We ran GGA-PBEsol on wurtzite AlN co-doped with Be (16.7% of cation sites) and Hf (16.7% of cation sites) (zero external stress, random alloy modelled by one Al32Be8Hf8N48 SQS) (remark: the same calculation in r2SCAN+rVV10 missed its lab check) and found that its basal-plane high-frequency permittivity ε_∞,11, 3 ∥ c is 5.34 and its high-frequency dielectric constant parallel to the c axis is 5.63.
When substitutional C on the Si site at the (4,4) quadruple Shockley stacking fault on the (0001) plane in silicon carbide (space group P6_3mc) (4H, Zhdanov sequence towards the Si face, q = 0) is calculated with HSE06 on r2SCAN geometries (VASP) (remark: not checked against measurements), the stacking-fault segregation energy (site closest to the fault plane, bulk k-site reference, negative if favorable) is 0.036 eV and the segregation energy at the most favorable site near the fault (relative to the bulk cubic site, negative if bound) is -0.013 eV.
When a Zn atom (bonded to 4 O at 1.89 to 2.14 Å) in In-Ga-Zn oxide (amorphous, 4:2:3 metal atomic ratio) (undefected host, quenched structure no. 1) is calculated with LAK on r2SCAN geometries (remark: such values missed their lab check; a learned potential made the glass), the nuclear quadrupole coupling constant C_Q of ⁶⁷Zn is 30.5 MHz.
When a Zn atom (bonded to 5 O at 2.02 to 2.37 Å) in In-Ga-Zn oxide (amorphous, 1:3:2 metal atomic ratio) (undefected host, quenched structure no. 5) is calculated with r²SCAN (remark: such values missed their lab check; a learned potential made the glass), the nuclear quadrupole coupling constant C_Q of ⁶⁷Zn is 19.2 MHz and the electric field gradient asymmetry parameter is 0.47.
We ran HSE06 on r2SCAN geometries on an O atom (bonded to 2 In and 1 Ga; to 2 In, 1 Ga and 1 Zn without the defect; 2.49 Å from the defect) at an O vacancy (charge +2; the missing O was bonded to 1 In, 2 Ga and 1 Zn; nearest metals In at 2.2 Å, Zn at 2.4 Å, Ga at 2.5 Å, Ga at 2.8 Å and In at 3.1 Å) in a-InGaZnO4 (cooling rate 3 K/ps) (remark: such values missed their lab check; a learned potential made the glass) and found that its C_Q(¹⁷O) is 5.05 MHz.
When the reaction HN(CH3)2* → N(CH3)2* + H* on Si-terminated tetragonal MoSi2(112) precovered with 2.4 N(CH3)2 per nm² (periodic surface cell of 1.24 square nanometres) is calculated with r2SCAN+rVV10//rev-vdW-DF2 (remark: not checked against measurements), the energy change of the surface reaction, each species adsorbed on its own is -0.09 eV.
We ran RPBE on r2SCAN geometries on Pt diffusing by the vacancy mechanism in titanium disilicide (space group Fddd) (occupying the Si lattice site, associated with a missing Si atom, lattice constants in the order c > b > a) (remark: the same calculation in r2SCAN missed its lab check; an upper bound) and found that its E_a for diffusion at constant c_v is 0.24 eV.
When a defect pair of an O interstitial and the H interstitial (O_i–H_i) in bixbyite indium oxide (charge 0, spin 1/2, about C1 symmetry, nucleus: In with 7 O at 2.16 to 2.39 Å and 1 H at 2.43 Å, 2.18 Å from the atom with the most spin) is calculated with DD-PBE0 on HSE06 geometries (remark: this charge is never the stable one; the isotropic part lacks core polarization), the A_iso(¹¹⁵In) is -135 MHz and the axial hyperfine parameter b for indium-115 (with A∥ = a + 2b) is 3.03 MHz.
We ran r2SCAN+rVV10//rev-vdW-DF2 on C2* → 2 C* on the Mo(110) surface (remark: not checked against measurements) and found that its energy change of the surface reaction, each species adsorbed on its own is 0.10 eV.
We ran ωB97M-V//r2SCAN+rVV10 with a CCSD(T) cluster correction on the reaction H* + H* → H2(g) (recombinative desorption; both atoms leave one Ge atom) with both atoms from the first of two neighbouring top atoms that aren't dimerised (GeH-H and GeH-H) on H-covered Ge(001)-2×1, strained by −3.0% in its plane (2.41 nm² cell) (remark: r2SCAN+rVV10 missed its lab check on barriers) and found that its energy barrier is 1.83 eV and its reverse barrier height with respect to the products in their adsorbed state is 0.58 eV.
When HF on Si-terminated MnP-type RhSi(011), axes b < a < c is calculated with RPBE//rev-vdW-DF2 (remark: the same calculation in rev-vdW-DF2 missed its lab check), the binding energy to the surface (negative if bound) is -0.12 eV.
We ran binary-encounter-Bethe (BEB) theory on Hartree-Fock orbitals with an ωB97M-V threshold on gaseous GeMe2(NH2)2 (name: diaminodimethylgermane) (remark: not checked against measurements) and found that its maximum total electron ionization cross section σ_max is 14.2 Å² and its electron energy at which the ionization cross section peaks is 74 eV.
When the etch step *Ru + *O → RuO(g) (the Ru is an adatom, and takes O from the terrace) on Ru(0001) with 1.0 O per nm² on its terrace (1.01 nm² cell) is calculated with RPBE//r2SCAN+rVV10 (remark: not checked against measurements; its electronic state is in doubt; the open-shell product is less sure), the overall activation barrier including product desorption (maximum energy increase from any state to a subsequent one) is 4.25 eV.
We ran HSE06 on r2SCAN geometries on an O atom (bonded to 2 In and 1 Ga; 3.97 Å from the defect) at interstitial H (charge -1; as a hydroxyl; nearest metals Zn at 2.5 Å, In at 2.8 Å, In at 2.8 Å, Ga at 3.0 Å and Ga at 3.1 Å) in In-Ga-Zn oxide (amorphous, 4:1:1 metal atomic ratio) (remark: such values missed their lab check; a learned potential made the glass; it may ionize in a larger cell; metals trap two of the electrons, and in HSE06 such forms are almost never as stable as charge +1) and found that its C_Q(¹⁷O) is 5.81 MHz.
We ran PBEsol on HSE06 geometries on a defect pair of the H interstitial and a substitutional Al impurity at the Si site (H_i–Al_Si) in β-silicon nitride (space group P6_3/m) (charge -1, spin 1/2, about Cs symmetry, nucleus: Si with 4 N at 1.73 to 1.74 Å, 2.74 Å from the atom with the most spin) (remark: this charge is never the stable one) and found that its net unpaired spin inside the atomic Voronoi polyhedron is 0.000 electrons.
When the YCl2⁻ + NCO channel of dissociative attachment to YCl2(NCO) in the gas phase is calculated with CCSD(T)//ωB97X-D3(BJ) (remark: not checked against measurements), the 0 K thermochemical limit for the reaction is 3.72 eV.
We ran scalar-relativistic CCSD(T) on the Ga–Rb pair (neutral atoms, isolated) (lowest-energy electronic solution found, classical scattering integral over the repulsive part of the pair potential, energy as E_CM) (remark: not checked against measurements) and found that its momentum-transfer cross section at 100 eV is 4.28 Å², its momentum-transfer cross section at 300 eV is 2.55 Å², its momentum-transfer cross section at 1000 eV is 1.40 Å² and its momentum-transfer cross section at 3000 eV is 0.735 Å².
When an O atom (bonded to 1 Ga and 3 Zn; 3.57 Å from the defect) at an O vacancy (charge +2; the missing O was bonded to 1 Ga and 3 Zn; nearest metals Zn at 1.8 Å, Zn at 2.3 Å, Zn at 2.3 Å, Ga at 2.3 Å and Ga at 3.2 Å) in In-Ga-Zn oxide (amorphous, 1:1:4 metal atomic ratio) is calculated with LAK on r2SCAN geometries (remark: such values missed their lab check; a learned potential made the glass; includes a lasting rearrangement of the glass), the C_Q(¹⁷O) is 1.02 MHz.
When an O vacancy with added NH near the interface of amorphous SiO2 on amorphous InGaZnO4 (model 2) (1.2 Å into the amorphous InGaZnO4 from interface 1) is calculated with HSE (remark: one site in one model), the spin-only total magnetic moment of the supercell, charge state +1 is 1 μ_B and the max. Hirshfeld spin per atom (N, q = +1) is 0.73 μ_B.
When (211) cleavage of aluminum (space group Fm-3m) is calculated with r²SCAN (remark: this method missed its lab check; leaves out plastic flow and lattice trapping), the minimum Griffith mode-I fracture toughness over crack-front directions is 0.52 MPa m^0.5 and the Griffith K_Ic for the toughest crack-front direction is 0.53 MPa m^0.5.
When the reaction [C5H7O2]* + Ru(EtCp)2 → EtCp* + [C5H7O2]Ru(EtCp)* (Ru(EtCp)2 = bis(ethylcyclopentadienyl)ruthenium) at a full inhibitor layer of acetylacetone (enol) (bound by Hacac + OH* → C5H7O2* + H2O; 3.1 per nm²), less one molecule per cell, on amorphous Ta2O5 with 4.7 OH/nm² (1.27 nm² slab cell, gas phase at 10 Pa) is calculated with transition-state theory on optB88-vdW//r2SCAN+rVV10 (remark: not checked against measurements; a lower path may exist; from a constrained structure, not a true saddle; one patch of a glass that a learned potential made; the constraint may raise the top; the slab has a lower form; with estimated vibrations), the lg(k/s⁻¹) for the reaction starting from the adsorbed state, 250 °C is -29.1.
We ran r2SCAN+rVV10 on the surface formed by adsorbing HCl on bare MgO(100) at an areal density of 5.7 nm⁻² (in-plane supercell area: 1.41 nm2) (remark: a rebuilt layer, which a real surface needn't reach) and found that its mean QTAIM (Bader) atomic charge in the starting surface, surface Mg subsequently bonded to 1 added Cl is 1.74 e, its post-modification mean Bader charge of surface Mg bound to 1 added Cl is 1.74 e, its average initial length of the Mg–O back bonds left unbroken by the modification, for surface Mg atoms that bond to 1 added Cl is 2.095 Å and its mean bond distance from surface Mg carrying 1 added Cl to its back-bonded O neighbours, intact bonds, after modification is 2.125 Å.
When tricarbonyl(1,3-cyclohexadiene)ruthenium adsorbed on a full inhibitor layer of bis(dimethylamino)dimethylsilane (bound by SiMe2(NMe2)2 + H* → SiC4H12N* + C2H7N; 2.1 per nm²), less one molecule per cell, on amorphous SiO2 with 4.1 OH per nm² (1.45 nm² cell) is calculated with ωB97M-V//r2SCAN+rVV10 (remark: not checked against measurements; one patch of a glass that a learned potential made; the reference layer relaxed to a lower form; the slab has a lower form), the adsorption energy of the intact molecule, negative when bound is -0.77 eV.
When ring-C6 adsorbed on Si-terminated TaSi2(10-12) (ring-C6: a ring of bare carbon atoms) is calculated with r2SCAN+rVV10//rev-vdW-DF2 (remark: the same calculation in rev-vdW-DF2 missed its lab check; the surface itself rearranges), the energy of formation from CH4(g) and H2(g) is 11.08 eV.
When the reaction Al(N(CH3)2)3Cl* → Al(N(CH3)2)2Cl* + N(CH3)2* on Al-terminated θ-CuAl2(001) is calculated with RPBE//rev-vdW-DF2 (remark: this method puts whole depositions too far uphill), the energy change of the surface reaction, each species adsorbed on its own is -0.34 eV.
We ran r2SCAN+rVV10 on Fe-doped tetragonal (P42/nmc) ZrO2 with Fe on 12.5% of cation sites and compensating vacancies on 3.12% of O sites (zero external stress, random alloy modelled by one Zr28Fe4O62 SQS) (remark: not checked against measurements; the tetragonal cell is distorted, and is tetragonal only on average) and found that its ⟨ε_∞⟩ is 5.22.
When a single Co adatom on Pd(111) is calculated with r2SCAN+rVV10 (remark: this method missed its lab check on barriers; the slab's magnetism may be an artefact), the lowest hopping diffusion barrier is 0.122 eV.
We ran ωB97M-V//ωB97X-D3(BJ) on the gas-phase dissociation Nb(SH)3⁻ (rearranged) → Nb(SH)2⁻ + SH (remark: not checked against measurements; a ground state's spin is unsure) and found that its dissociation energy D_0 is 5.19 eV.
When the first intermediate in the aqueous cleavage of the Si-N bond of Si(NH2)2F-NHSiH3 (a cluster model of silicon nitride) by H3PO4 (3 further explicit waters, etchant at 1 mol/L, associative path; at this point: adduct) is calculated with ωB97M-V/SMD//B3LYP-D4, the Wiberg bond order between the central Si and the leaving N is 0.79, the intrinsic atomic orbital (IAO) charge on the Si center is 1.81 e, the IAO partial charge of the leaving nitrogen atom is -1.18 e and the Wiberg bond index (WBI) for the new Si-O bond is 0.59.
We ran ωB97X-D3(BJ) on gaseous YMe2⁻ (singlet, anion of: dimethylyttrium) and found that its center–ligand internuclear distance R(Y–C) is 2.372 Å and its C–Y–C interatomic angle is 116 degrees.
When the Si–C cleavage reaction SiF3–CH3 + F⁻ + NH4⁺ in water (cluster model of low-k OSG) (1 M pre-complexed etchant, +3 explicit H2O, associative route) is calculated with DLPNO-CCSD(T)/CBS//B3LYP-D4 plus ωB97M-V/SMD solvation (remark: this method missed its lab check), the G_rel of the reactant complex (RC) at 25 °C, with the infinitely separated reactants set to zero is 24.0 kJ mol⁻¹, the Gibbs free energy of the first transition state (Si-F bond formation) relative to the separated reactants at 25 °C is 29.8 kJ mol⁻¹, the G_rel of the 1st intermediate (adduct, T = 25 °C, referenced to separated reactants) is -2.5 kJ mol⁻¹, the Gibbs free energy change ΔG on going from the separated reactants to the second TS (Si–O bond formation) at 25 °C is 29.9 kJ mol⁻¹, the ΔG of the second intermediate vs. separated reactants (adduct, 25 °C) is 31.9 kJ mol⁻¹ and the Gibbs energy of the third transition state relative to the separated reactants (Si-C breaks and H transfer, 25 °C) is 133.7 kJ/mol.
We ran r2SCAN+rVV10 on monoclinic (P21/c) ZrO2 with N on 3.12% of the anion sites and F on 3.12% of the anion sites (supercell of Zr32O60N2F2, σ_ij = 0 for all components) and found that its mean Z* of Zr is 5.27 e, its mean Z* of O is -2.65 e, its mean Z* of N is -3.23 e and its mean Z* of F is -1.59 e.